Computed values

HSE03 run on VSeS [P-6m2], neutral S-site vacancy (site 1 of 2), 36-atom cell finished: net spin moment of the cell = 10.13 μB, largest spin moment on one atom = 1.089 μB
GGA-PBEsol run on SnCdCu2O4 [C2/m], (010) face, 4.9 Å film finished: mean distance to the nearest neighbour = 1.883 Å, distance between the film's outermost nuclei = 3.249 Å, shortest distance between two atoms = 1.774 Å
rev-vdW-DF2 run on CsCl-type CoHf, (110) face, 13.2 Å film (remark: not the ground state) finished: work function = 4.20 eV
GGA-PBE run on CoNiCu [I4mm] (remark: without LO-TO splitting) finished: highest zone-center phonon frequency = 261 cm⁻¹
GGA-PBEsol run on L10 NiFe [P4/mmm], (110) face, 7.0 Å film finished: mean distance to the nearest neighbour = 2.435 Å, distance between the film's outermost nuclei = 5.229 Å, shortest distance between two atoms = 2.426 Å
vdW-DF-C09 run on MoGeSi [I4mm], (110) face, 6.9 Å film finished: density of states within about 0.2 eV of the Fermi level = 0.696 states/eV per atom
rev-vdW-DF2 run on ordered Sn0.125Ge0.875Se0.625Te0.25S0.125 [Pm] finished: formation energy = -0.23 eV per atom
r²SCAN run on TiHf2C3 [I4/mmm] finished: lattice constant a = 3.224 Å, lattice constant c = 13.61 Å, density = 10.35 g/cm³, mean distance to the nearest neighbour = 2.222 Å, shortest distance between two atoms = 2.213 Å